Calculated properties

compound; symmetry; case; theory; remark; result
HfZrO4; Pc; N on O's site next to N on O's site, polar orthorhombic phase, Hf and Zr in alternate (001) planes, charge -1, spin 1/2, on the O site with 2 Hf and 1 Zr at a mean 2.11 Å and the O site with 2 Hf and 2 Zr at a mean 2.19 Å, about C1 symmetry, nucleus: O with 2 Hf at 2.04 to 2.16 Å and 1 Zr at 2.15 Å, 2.68 Å from the atom with the most spin; r²SCAN on HSE06 geometries; this charge is never the stable one; "oxygen-17 quadrupole coupling constant (QCC) 1.55 MHz; atomic spin population (Voronoi partitioning) 0.045 electrons"
Si substituted for the threefold-coordinated Al of a dangling bond backed by three N, near the interface of Si3N4 with the polar faces of Al0.25Ga0.75N; -; 0.7 Å inside Al0.25Ga0.75N from interface 1, where its (0001) metal face meets Si3N4; r²SCAN; "one site in one model; the defect moves or rebonds away from this site; the same calculation in HSE06 missed its lab check"; energy of the +2/+1 transition level relative to the valence-band edge of Al0.25Ga0.75N 1.49 eV
fcc Ir Σ7(321)[-111] symmetric tilt GB with Sn solute; -; solute concentration per unit boundary area: 1.21 nm⁻²; r²SCAN; this method missed its lab check; segregation energy at the most stable site, relative to the most stable site in bulk Ir (negative = bound) -0.79 eV
anatase-type TiO2–HfO2 superlattice with (100) stacking; -; layers alternately 3 and 1 cation planes thick, unstressed cell, SG P21/m; DD-PBE0 on r²SCAN+rVV10 geometries; not checked against measurements; calculated electronic band gap 3.67 eV
single Mo adatom on the Al(111) surface whose outermost layer is one-quarter Ge; -; -; GGA-PBEsol; "not checked against measurements; the adatom is metastable, as it's lower once it enters or rearranges the surface; functionals disagree on its spin; the added element's arrangement is assumed"; hopping barrier along the easiest diffusion direction 0.432 eV
an O vacancy with 2 N in place of 2 O beside it near the interface of Al2O3 on Al0.25Ga0.75N(0001); -; 0.8 Å into the amorphous Al2O3 from interface 1, the Ga face, (0001), of Al0.25Ga0.75N against Al2O3; r²SCAN; "one site in one model; shallow levels aren't counted"; "stable charge state q at E_F = E_V (Al0.25Ga0.75N) 1 e; equilibrium charge state with E_F at the conduction band edge of Al0.25Ga0.75N 0.00 e"
bilayer of SnSSe (Se-Sn-S from the bottom) on GaSe sliding from AbbA BcA to AbbA CaB stacking; -; atomic planes listed from the bottom, A/B/C for anions, layers strained to share one in-plane unit cell; optB86b-vdW; not checked against measurements; "a 3.762 Å; change in the electrostatic potential offset (upper vacuum plateau minus lower) 64.3 mV; half the magnitude of the change in 2D out-of-plane polarization on switching 0.285 pC/m"
TaN; P-62m; La migration by the vacancy mechanism, on Ta's site, paired with a vacancy of Ta, rich limits set by the pure elements or spontaneous vacancies, ignoring other compounds; RPBE on r²SCAN geometries; "the same calculation in r2SCAN missed its lab check; may not be converged with the cell's size; a structure wasn't relaxed in its final electronic state; diffusion in real samples may be far faster"; "activation energy of diffusion with equilibrium vacancies, Ta-rich 6.49 eV; activation energy of diffusion with equilibrium vacancies, N-rich 4.52 eV"
gaseous HfCl(NH2)3; -; name: triamidochlorohafnium; binary-encounter-Bethe (BEB) theory on G0W0 levels//ωB97X-D3(BJ); not checked against measurements; "σ_ion (total, electron impact, 10 eV) 0.0517 Å²; σ_ion (total, electron impact, 12 eV) 0.927 Å²; σ_ion (total, electron impact, 15 eV) 3.22 Å²; σ_ion (total, electron impact, 20 eV) 7.07 Å²; σ_ion (total, electron impact, 30 eV) 12.1 Å²; σ_ion (total, electron impact, 50 eV) 16.1 Å²"
O vacancy with added N near the amorphous ZrO2/amorphous SiO2 interface; -; a-ZrO2 side of interface 1, d = 0.3 Å; HISS; "one site in one model; a lower structure may be missing; not checked against measurements"; "E_reaction (passivation, N2 reservoir) at E_F = E_midgap of amorphous ZrO2, negative for exothermic 1.03 eV; passivation reaction energy with NH3 as source and 3/2 H2 as by-product, E_F at mid-gap of amorphous ZrO2 (negative if exothermic) 2.26 eV"
Zn at the Σ3 (112)[1-10] symmetric tilt grain boundary (coherent twin) in bcc W; -; substituting for W, 1.36 solute atoms per nm²; PBEsol + Landauer transport; "the same calculation in r2SCAN missed its lab check on pure metals' clean boundaries; the functionals differ widely on the added resistance; may not be converged"; "ΔRA relative to the clean boundary 0.128 fΩ m²; areal resistance 1.09 fΩ m²; average probability of electron reflection 50.2 %; Landauer–Büttiker conductance per unit area 0.4593 ×10¹⁵ S/m²"
LaCl3(10-10); -; reaction La(CH3COO)2* + Cl* → La vacancy + LaCl(CH3COO)2(g) at a top La atom (originally bonded to 8 Cl), 1.96 nm² cell; rev-vdW-DF2//r²SCAN+rVV10; not checked against measurements; energy change on desorption of the etch product 4.58 eV
amorphous In-Ga oxide (In:Ga = 1:5); -; "Ga atom (bonded to 5 O; 3.49 Å from the defect) at an O vacancy holding one H (charge +1; as H on metal; the missing O was bonded to 1 In and 2 Ga; nearest metals Ga at 1.9 Å, Ga at 2.1 Å, In at 2.2 Å, Ga at 3.6 Å and Ga at 3.6 Å)"; HSE06 on r²SCAN geometries; "such values missed their lab check; a learned potential made the glass"; ⁷¹Ga C_Q 18.6 MHz
diamond(100)-(2×1), with one H on each dimer atom, after replacing 7.9 H per nm² by Cl; -; surface area of 1.01 nm² per cell; r²SCAN+rVV10; from a provisional projection; "average ICOHP of the Cl-C bonds for added Cl coordinated to 1 C -8.17 eV; mean ICOBI per Cl–C bond, added Cl with 1 C neighbors 0.96"
GaN; -; defect pair of a calcium atom occupying a gallium lattice site and a manganese atom occupying a gallium lattice site (CaGa–MnGa), total magnetic moment 2 μB for q = +1 and 3 μB for q = 0; r²SCAN; "from an extrapolated curve; such barriers missed their lab check, and real ones can be far lower"; "height of the crossing point above the initial-state minimum in the configuration coordinate diagram, electron capture at q = +1 0.33 eV; classical hole-capture energy barrier from the crossing of the configuration-coordinate curves, initial charge 0 0.02 eV"
polar α-In2Se3-type monolayer Ga2Se3 covered with a monolayer of ZrSe2; -; (1×1)/(1×1) heterostructure, polar layer lattice-matched by strain, upon switching its polarization from away from to toward ZrSe2; rev-vdW-DF2; "not checked against measurements; rough, as the gap is nearly or fully closed"; change in the electric potential rise from the lower to the upper vacuum region 1.844 V